Zr dissolved in Ru / r²SCAN / SFE change per unit solute content -28.815 mJ/m² per at.% / stacking fault energy of the pure metal 702.062 mJ/m² / ΔV per solute atom 6.850 Å^3
Se dissolved in Ag / r²SCAN / SFE change per unit solute content -2.920 mJ/m² per at.% / stacking fault energy of the pure metal 18.212 mJ/m² / ΔV per solute atom 5.091 Å^3
Au in Ti / r²SCAN / SFE change per unit solute content -19.159 mJ/m² per at.% / stacking fault energy of the pure metal 349.498 mJ/m² / ΔV per solute atom -1.833 Å^3
Pt in Ag / r²SCAN / SFE change per unit solute content 1.562 mJ/m² per at.% / stacking fault energy of the pure metal 18.212 mJ/m² / ΔV per solute atom -2.991 Å^3
V dissolved in Ag / r²SCAN / SFE change per unit solute content 0.763 mJ/m² per at.% / stacking fault energy of the pure metal 18.212 mJ/m² / ΔV per solute atom -0.747 Å^3
Ni dissolved in Cu / r²SCAN / SFE change per unit solute content 2.340 mJ/m² per at.% / stacking fault energy of the pure metal 51.074 mJ/m² / ΔV per solute atom -1.343 Å^3
In dissolved in Cu / r²SCAN / SFE change per unit solute content -5.082 mJ/m² per at.% / stacking fault energy of the pure metal 51.074 mJ/m² / ΔV per solute atom 9.811 Å^3
Pd dissolved in Au / r²SCAN / SFE change per unit solute content 2.693 mJ/m² per at.% / stacking fault energy of the pure metal 32.428 mJ/m² / ΔV per solute atom -2.882 Å^3
Tc dissolved in Au / r²SCAN / SFE change per unit solute content 3.009 mJ/m² per at.% / stacking fault energy of the pure metal 32.428 mJ/m² / ΔV per solute atom -0.630 Å^3
Nb in Au / r²SCAN / SFE change per unit solute content 0.891 mJ/m² per at.% / stacking fault energy of the pure metal 32.428 mJ/m² / ΔV per solute atom 0.650 Å^3
Sb dissolved in Ag / r²SCAN / SFE change per unit solute content -2.631 mJ/m² per at.% / stacking fault energy of the pure metal 18.212 mJ/m² / ΔV per solute atom 8.054 Å^3
As in Au / r²SCAN / SFE change per unit solute content -5.229 mJ/m² per at.% / stacking fault energy of the pure metal 32.428 mJ/m² / ΔV per solute atom 2.737 Å^3
Y dissolved in Au / r²SCAN / SFE change per unit solute content -2.112 mJ/m² per at.% / stacking fault energy of the pure metal 32.428 mJ/m² / ΔV per solute atom 8.542 Å^3
Li dissolved in Ti / r²SCAN / SFE change per unit solute content -0.380 mJ/m² per at.% / stacking fault energy of the pure metal 349.498 mJ/m² / ΔV per solute atom -1.914 Å^3
Ge dissolved in Ti / r²SCAN / SFE change per unit solute content -28.852 mJ/m² per at.% / stacking fault energy of the pure metal 349.498 mJ/m² / ΔV per solute atom -4.934 Å^3
Fe dissolved in Ru / r²SCAN / SFE change per unit solute content -18.061 mJ/m² per at.% / stacking fault energy of the pure metal 702.062 mJ/m² / ΔV per solute atom -1.181 Å^3
Pb in Cu / r²SCAN / SFE change per unit solute content -6.240 mJ/m² per at.% / stacking fault energy of the pure metal 51.074 mJ/m² / ΔV per solute atom 14.297 Å^3
Os in Cu / r²SCAN / SFE change per unit solute content 1.436 mJ/m² per at.% / stacking fault energy of the pure metal 51.074 mJ/m² / ΔV per solute atom 3.760 Å^3
Zr in Cu / r²SCAN / SFE change per unit solute content -1.697 mJ/m² per at.% / stacking fault energy of the pure metal 51.074 mJ/m² / ΔV per solute atom 11.840 Å^3
Ge dissolved in Ag / r²SCAN / SFE change per unit solute content -1.014 mJ/m² per at.% / stacking fault energy of the pure metal 18.212 mJ/m² / ΔV per solute atom 0.090 Å^3
Mg dissolved in Ru / r²SCAN / SFE change per unit solute content -41.889 mJ/m² per at.% / stacking fault energy of the pure metal 702.062 mJ/m² / ΔV per solute atom 2.430 Å^3